HSE06 predicts that β-BaZrF6(110) surface (9.5 Å film) has a surface energy γ of 0.27 J m-2.
r2SCAN gives the (11-20) surface of Cs3RbNa2As2 (space group P3m1) (10.8 Å film) a surface energy γ of 0.27 J m-2.
PBEsol gives orthorhombic KCNSe(010) surface (space group Pbcm) (13.4 Å film) a surface energy γ of 0.18 J m-2.
PBEsol gives cubic CoNiZnGe(110) surface (space group F-43m) (6.0 Å film) a surface energy γ of 1.35 J m-2.
PBEsol predicts that monoclinic Na2ZrSe3(010) surface (space group C2/m) (12.0 Å film) has a surface energy γ of 0.71 J m-2.
PBEsol+U predicts that trigonal InMnVF6(11-20) surface (space group P312) (11.0 Å film) (remark: doubtful: it includes the strain energy of another functional's geometry) has a surface energy γ of 0.31 J m-2.
r2SCAN gives the (110) surface of Y5IrZn4 (space group P4/mmm) (9.9 Å film) a surface energy γ of 1.17 J m-2.
r²SCAN+SOC gives trigonal Mg2HgZnS4(11-20) surface (space group P3m1) (4.0 Å film) (remark: doubtful: it includes the strain energy of another functional's geometry) a surface energy γ of 0.32 J m-2.
LDA predicts that AuCu3-type Pu3Ga(311) surface (4.0 Å film) (remark: not the ground state) has a surface energy γ of 1.66 J m-2.
r2SCAN predicts that the (10-10) surface of La2Cu3Al (space group P63/mmc) (14.4 Å film) has a surface energy γ of 0.98 J m-2.
PBEsol predicts that the (10-10) surface of FeCo3Ni8 (space group P-31m) (11.0 Å film) has a surface energy γ of 2.84 J m-2.
vdW-DF2 gives monoclinic BaTiO3(001) surface (space group P21/m) (12.6 Å film) (remark: doubtful: it includes the strain energy of another functional's geometry) a surface energy γ of 0.44 J m-2.
PBEsol gives the (11-20) surface of K2AgAuTe2 (space group P-6m2) (4.7 Å film) a surface energy γ of 0.32 J m-2.
HSE06 predicts that rhombohedral HgZn4STe4(11-20) surface (space group R3m) (4.3 Å film) has a surface energy γ of 0.13 J m-2.
HSE06 predicts that orthorhombic InGa4Sb5(100) surface (space group Imm2) (6.6 Å film) (remark: doubtful: it includes the strain energy of another functional's geometry) has a surface energy γ of 0.53 J m-2.
LDA gives the (10-10) surface of Sc8Te (space group P-62m) (14.5 Å film) (remark: doubtful: it includes the strain energy of another functional's geometry) a surface energy γ of 1.57 J m-2.